* H2Se adsorbed on Si(100)-(2×1), with one OH and one H on each dimer, and every OH on the same side of the row, coverage 0.85 per nm², intact: r2SCAN+rVV10 surface distortion energy 0.06 eV, deformation energy of the adsorbate 0.00 eV, interaction energy (E_int) of the distorted fragments, adsorbate and surface -0.45 eV, change in nonlocal dispersion energy on adsorption -0.12 eV, zero-point vibrational energy difference upon adsorption 0.05 eV, harmonic wavenumber of the highest-frequency adsorbate mode 2418 cm^-1
* WF6 on fluorinated α-Al2O3(0001) with 15.3 bridging F/nm², molecularly adsorbed at 0.73 per nm²: r2SCAN+rVV10 surface distortion energy 0.00 eV, deformation energy of the adsorbate 0.00 eV, interaction energy (E_int) of the distorted fragments, adsorbate and surface -0.28 eV, change in nonlocal dispersion energy on adsorption -0.21 eV
* (3-aminopropyl)triethoxysilane adsorbed on amorphous Si3N4 with 4.3 NH2 and 4.3 NH per nm², coverage 0.43 per nm², intact: r2SCAN+rVV10 (remark: one small patch, and a learned potential made the glass; the surface is metastable, as it has a lower form; a bond of the surface opens) surface distortion energy 2.09 eV, deformation energy of the adsorbate 0.39 eV, interaction energy (E_int) of the distorted fragments, adsorbate and surface -3.75 eV, change in nonlocal dispersion energy on adsorption -0.64 eV
* BMe3 adsorbed on fluorinated monoclinic HfO2(-111), with 18.3 F per nm², molecularly adsorbed at 0.76 per nm²: r2SCAN+rVV10 (remark: the surface is metastable, as it has a lower form) surface distortion energy 0.01 eV, deformation energy of the adsorbate 0.03 eV, interaction energy (E_int) of the distorted fragments, adsorbate and surface -0.47 eV, change in nonlocal dispersion energy on adsorption -0.31 eV
* HfCp2Me2 adsorbed on dried amorphous SiO2, with strained, exposed Si and 1.4 free OH per nm², coverage 0.69 per nm², intact: r2SCAN+rVV10 (remark: one small patch, and a learned potential made the glass; the surface is metastable, as it has a lower form; at best metastable, as a reacted form is lower in r2SCAN+rVV10) surface distortion energy 1.55 eV, deformation energy of the adsorbate 1.57 eV, interaction energy (E_int) of the distorted fragments, adsorbate and surface -4.41 eV, change in nonlocal dispersion energy on adsorption -0.48 eV
* SiMe2Cl2 adsorbed on Ru(0001), with a full layer of H in fcc hollows, coverage 0.99 per nm², intact: r2SCAN+rVV10 surface distortion energy 0.00 eV, deformation energy of the adsorbate 0.00 eV, interaction energy (E_int) of the distorted fragments, adsorbate and surface -0.44 eV, change in nonlocal dispersion energy on adsorption -0.36 eV
* SiPh(OMe)3 adsorbed on bare β-Mo2N(001), molecularly adsorbed at 0.69 per nm²: r2SCAN+rVV10 (remark: the surface is metastable, as it has a lower form) surface distortion energy 0.82 eV, deformation energy of the adsorbate 2.19 eV, interaction energy (E_int) of the distorted fragments, adsorbate and surface -7.52 eV, change in nonlocal dispersion energy on adsorption -1.21 eV
* HNiPr2 on unpassivated, bare Cu(111), molecularly adsorbed at 1.14 per nm²: r2SCAN+rVV10 surface distortion energy 0.13 eV, deformation energy of the adsorbate 0.20 eV, interaction energy (E_int) of the distorted fragments, adsorbate and surface -1.41 eV, change in nonlocal dispersion energy on adsorption -0.60 eV
* Hf(NMe2)4 adsorbed on fluorinated bixbyite In2O3(111), with 3.4 bridging F per nm², molecularly adsorbed at 0.56 per nm²: r2SCAN+rVV10 (remark: a bond of the surface opens) surface distortion energy 1.67 eV, deformation energy of the adsorbate 2.68 eV, interaction energy (E_int) of the distorted fragments, adsorbate and surface -7.51 eV, change in nonlocal dispersion energy on adsorption -1.19 eV
* Si2H6 on the 2×1 reconstructed Ge(100) surface terminated by one Cl per dimer atom, molecularly adsorbed at 0.78 per nm²: r2SCAN+rVV10 (remark: at best metastable, as a reacted form is lower in r2SCAN+rVV10) surface distortion energy 0.00 eV, deformation energy of the adsorbate 0.00 eV, interaction energy (E_int) of the distorted fragments, adsorbate and surface -0.23 eV, change in nonlocal dispersion energy on adsorption -0.16 eV
* adsorbed SiH4 on clean anatase-TiO2(101), molecularly adsorbed at 0.86 per nm²: r2SCAN+rVV10 surface distortion energy 0.02 eV, deformation energy of the adsorbate 0.02 eV, interaction energy (E_int) of the distorted fragments, adsorbate and surface -0.38 eV, change in nonlocal dispersion energy on adsorption -0.15 eV, zero-point vibrational energy difference upon adsorption 0.05 eV, harmonic wavenumber of the highest-frequency adsorbate mode 2271 cm^-1
* H2O2 adsorbed on fluorinated monoclinic ZrO2(-111), with 18.0 F per nm², coverage 0.75 per nm², intact: r2SCAN+rVV10 (remark: the surface is metastable, as it has a lower form; a bond of the surface opens) surface distortion energy 0.44 eV, deformation energy of the adsorbate 0.04 eV, interaction energy (E_int) of the distorted fragments, adsorbate and surface -1.56 eV, change in nonlocal dispersion energy on adsorption -0.21 eV, zero-point vibrational energy difference upon adsorption 0.08 eV, harmonic wavenumber of the highest-frequency adsorbate mode 3719 cm^-1